Calculated properties

GeP, 2D sheet | DFT (PBEsol) | electron affinity χ 4.0 eV